DFT results

r²SCAN run on Ca2RhAg (No. 123) finished: interband contribution to ε2 at 3 eV = 4.1, interband contribution to ε2 at 5 eV = 5.0
r²SCAN run on RhPd2Al3 (No. 164) finished: interband contribution to ε2 at 3 eV = 6.7, interband contribution to ε2 at 5 eV = 5.2
r²SCAN run on YPt6Ga4 (P-6m2) finished: interband contribution to ε2 at 0.5 eV = 50, interband contribution to ε2 at 0.75 eV = 30, interband contribution to ε2 at 1 eV = 22, interband contribution to ε2 at 1.25 eV = 29, interband contribution to ε2 at 1.5 eV = 24, interband contribution to ε2 at 2 eV = 21
r²SCAN run on Mg8Au2Ga3 (Cmmm) finished: interband contribution to ε2 at 0.5 eV = 114, interband contribution to ε2 at 0.75 eV = 97, interband contribution to ε2 at 1 eV = 60, interband contribution to ε2 at 1.25 eV = 37, interband contribution to ε2 at 1.5 eV = 29, interband contribution to ε2 at 2 eV = 15
r²SCAN run on Mg4SnBi (No. 15) finished: interband contribution to ε2 at 0.5 eV = 24, interband contribution to ε2 at 0.75 eV = 9.4, interband contribution to ε2 at 1 eV = 7.9, interband contribution to ε2 at 1.25 eV = 12, interband contribution to ε2 at 1.5 eV = 18, interband contribution to ε2 at 2 eV = 27
r²SCAN run on V8C3N2 (C2/m) finished: interband contribution to ε2 at 0.5 eV = 90, interband contribution to ε2 at 0.75 eV = 44, interband contribution to ε2 at 1 eV = 34, interband contribution to ε2 at 1.25 eV = 32, interband contribution to ε2 at 1.5 eV = 30, interband contribution to ε2 at 2 eV = 27
r²SCAN run on Rh3IrCu (No. 2) finished: interband contribution to ε2 at 0.5 eV = 218, interband contribution to ε2 at 0.75 eV = 159, interband contribution to ε2 at 1 eV = 123, interband contribution to ε2 at 1.25 eV = 91, interband contribution to ε2 at 1.5 eV = 62, interband contribution to ε2 at 2 eV = 32
r²SCAN run on SrMg4Ni (No. 51) finished: interband contribution to ε2 at 3 eV = 5.9, interband contribution to ε2 at 5 eV = 2.0
r²SCAN run on ScPt2Zn (No. 59) finished: interband contribution to ε2 at 3 eV = 12, interband contribution to ε2 at 5 eV = 9.6
r²SCAN run on TaNb2Ru (P4/mmm) finished: interband contribution to ε2 at 0.5 eV = 81, interband contribution to ε2 at 0.75 eV = 67, interband contribution to ε2 at 1 eV = 54, interband contribution to ε2 at 1.25 eV = 47, interband contribution to ε2 at 1.5 eV = 48, interband contribution to ε2 at 2 eV = 47
r²SCAN run on La4PdAgAu2 (No. 166) finished: interband contribution to ε2 at 3 eV = 7.7, interband contribution to ε2 at 5 eV = 8.3
r²SCAN run on Sr2LaRh4Sn3 (No. 115) finished: interband contribution to ε2 at 3 eV = 11, interband contribution to ε2 at 5 eV = 5.8
r²SCAN run on Zr5SiBi3 (No. 193) finished: interband contribution to ε2 at 0.5 eV = 65, interband contribution to ε2 at 0.75 eV = 46, interband contribution to ε2 at 1 eV = 41, interband contribution to ε2 at 1.25 eV = 44, interband contribution to ε2 at 1.5 eV = 34, interband contribution to ε2 at 2 eV = 18
r²SCAN run on ThCr2Si2-type NdCo2P2 finished: interband contribution to ε2 at 3 eV = 12, interband contribution to ε2 at 5 eV = 9.9
r²SCAN run on CaPd5Sb3 (No. 63) finished: interband contribution to ε2 at 3 eV = 8.2, interband contribution to ε2 at 5 eV = 6.0
r²SCAN run on Mg3NiAl3Ge2 (P-62m) finished: interband contribution to ε2 at 3 eV = 26, interband contribution to ε2 at 5 eV = 7.3
r²SCAN run on Y2Ir2In (No. 15) finished: interband contribution to ε2 at 0.5 eV = 50, interband contribution to ε2 at 0.75 eV = 33, interband contribution to ε2 at 1 eV = 27, interband contribution to ε2 at 1.25 eV = 23, interband contribution to ε2 at 1.5 eV = 21, interband contribution to ε2 at 2 eV = 19
r²SCAN run on MnPd4Au3 (No. 139) finished: interband contribution to ε2 at 3 eV = 12, interband contribution to ε2 at 5 eV = 4.9
r²SCAN run on Sr2GaSn (No. 38) finished: interband contribution to ε2 at 0.5 eV = 2.1, interband contribution to ε2 at 0.75 eV = 9.3, interband contribution to ε2 at 1 eV = 7.3, interband contribution to ε2 at 1.25 eV = 12, interband contribution to ε2 at 1.5 eV = 14, interband contribution to ε2 at 2 eV = 17
r²SCAN run on Sc3OsC4 (No. 12) finished: interband contribution to ε2 at 3 eV = 14, interband contribution to ε2 at 5 eV = 7.9
r²SCAN run on La2Rh4ZnSn3 (No. 115) finished: interband contribution to ε2 at 3 eV = 8.6, interband contribution to ε2 at 5 eV = 6.0
r²SCAN run on BaCa2Si6 (No. 71) finished: interband contribution to ε2 at 0.5 eV = 37, interband contribution to ε2 at 0.75 eV = 21, interband contribution to ε2 at 1 eV = 18, interband contribution to ε2 at 1.25 eV = 17, interband contribution to ε2 at 1.5 eV = 19, interband contribution to ε2 at 2 eV = 14
r²SCAN run on YZn2Ge (No. 123) finished: interband contribution to ε2 at 0.5 eV = 22, interband contribution to ε2 at 0.75 eV = 20, interband contribution to ε2 at 1 eV = 19, interband contribution to ε2 at 1.25 eV = 34, interband contribution to ε2 at 1.5 eV = 40, interband contribution to ε2 at 2 eV = 29
r²SCAN run on NbMnPd6 (No. 123) finished: interband contribution to ε2 at 3 eV = 23, interband contribution to ε2 at 5 eV = 6.6
r²SCAN run on YSc3Ag4 (No. 123) finished: interband contribution to ε2 at 0.5 eV = 80, interband contribution to ε2 at 0.75 eV = 31, interband contribution to ε2 at 1 eV = 12, interband contribution to ε2 at 1.25 eV = 8.2, interband contribution to ε2 at 1.5 eV = 7.4, interband contribution to ε2 at 2 eV = 6.4
r²SCAN run on Ti4SiN2 (Cmcm) finished: interband contribution to ε2 at 0.5 eV = 59, interband contribution to ε2 at 0.75 eV = 53, interband contribution to ε2 at 1 eV = 39, interband contribution to ε2 at 1.25 eV = 32, interband contribution to ε2 at 1.5 eV = 23, interband contribution to ε2 at 2 eV = 19
r²SCAN run on MgNiGa6 (R-3m) finished: interband contribution to ε2 at 3 eV = 17, interband contribution to ε2 at 5 eV = 4.2
r²SCAN run on Tb9Sb5O5 (No. 85) finished: interband contribution to ε2 at 0.5 eV = 9.3, interband contribution to ε2 at 0.75 eV = 2.6, interband contribution to ε2 at 1 eV = 1.9, interband contribution to ε2 at 1.25 eV = 1.7, interband contribution to ε2 at 1.5 eV = 2.6, interband contribution to ε2 at 2 eV = 5.0
r²SCAN run on YIrIn4 (No. 63) finished: interband contribution to ε2 at 3 eV = 16, interband contribution to ε2 at 5 eV = 7.5
r²SCAN run on Ir5GaAl4 (No. 123) finished: interband contribution to ε2 at 3 eV = 12, interband contribution to ε2 at 5 eV = 8.0
r²SCAN run on TiPd9Sn2 (No. 123) finished: interband contribution to ε2 at 3 eV = 17, interband contribution to ε2 at 5 eV = 5.7
r²SCAN run on Hf3ZrRh4 (No. 166) finished: interband contribution to ε2 at 3 eV = 8.7, interband contribution to ε2 at 5 eV = 14